Computed values

According to PBE, Pr2FeGe5Si (#12) has a V/N of 20.4 Å³ per atom.

At the Tersoff (force field) level, Ge3Si7 (#8) shows a V/N of 20.8 Å³ per atom.

According to PET-OMAD-S (machine-learned potential), LuRe6Sn6 (#191) ((0001) biaxial strain, ε = +1.2%) has a strain energy of 6.126 meV per atom and a mean in-plane normal stress in the tension-positive convention of 4.324 GPa.

According to r2SCAN, alpha-zirconium nitride chloride (remark: doubtful) has a hole conductivity effective mass (directional harmonic mean) of 0.692 m_e.

At the TPSS level, TiZr2NbSi4 (#25) shows a density of states N(E) averaged over approximately E_F ± 0.2 eV of 0.447 states/eV per atom.

At the PBEsol level, CaHgGeSb2 (P-6m2) shows a V/N of 29.8 Å³ per atom.

At the PBE level, Sr2RuSnO6 (#123) (P = 4 GPa) (remark: not the ground state) shows a calculated band gap of 0.00 eV.

At the PBEsol level, Ca6BiPbN2 (Fm-3m) shows a formation energy per atom of -0.97 eV per atom.

At the LDA level, CoPtAl (#216) shows a V/N of 15.4 Å³ per atom.

At the PBEsol level, ZnBiF6 (#148) (uniaxial [0001] strain of -2.4%) shows a V/N of 16.3 Å³ per atom.

According to r2SCAN, Ba3NiGaO6 (#167) has a largest single-site spin moment (m_max) of 1.020 μB.

According to LDA, TaVN2 (#187) (remark: doubtful: it includes the strain energy of another functional's geometry) has a formation energy per atom of -1.50 eV per atom.